First-principles data

Within ωB97M-V//PBE0-D3(BJ), the gas-phase reaction Mo(iPr-amd)3 + H2 → MoH(iPr-amd)2 + HiPr-amd (iPr-amd: N,N'-diisopropylacetamidinato) (remark: not checked against measurements; the saddle lies below the separated products; oxidative addition wasn't searched) is found to have a one-step enthalpic barrier at 298 K, measured from the isolated reactants of 102.4 kJ mol⁻¹, a one-step Gibbs activation energy at 298 K and 1 bar with respect to the free reactants of 141 kJ mol⁻¹, a one-step Gibbs activation energy at 500 K and 1 bar with respect to the free reactants of 167 kJ mol⁻¹ and a one-step Gibbs activation energy at 700 K and 1 bar with respect to the free reactants of 192 kJ mol⁻¹.
single Pt atom on freestanding graphene containing a V6 pore (one missing hexagon) was studied in rev-vdW-DF2 on r²SCAN+rVV10 geometries (remark: the same calculation in r2SCAN+rVV10 missed its lab check), where its E_bind at the most favourable binding site, free-atom reference, positive when bound equals 8.90 eV and its energy change from an adatom on the pristine sheet to the most stable site equals -7.04 eV.
interstitial H near the interface of amorphous Al2O3 on β-Ga2O3(-201) (0.0 Å into the β-Ga2O3 from interface 2, bonded to 1 O at charge +1, bonded to 1 Ga at charge -1, Fermi level at the VBM of β-Ga2O3, against H2 molecules) was studied in r²SCAN (remark: one site in one model; its depth differs with its charge; not checked against measurements), where its formation energy for a defect charge of -1 equals 3.58 eV.
an SnS-type monolayer of GeSe (at -4% biaxial strain, in a form with no polar shift, on the polar form's lattice) was studied in r²SCAN+rVV10 (remark: not checked against measurements; the gap closes away from the polar form, so it's sensitive to the k-mesh), where its relative energy E_rel with the polar configuration as reference equals 346.89 meV per 4-atom cell.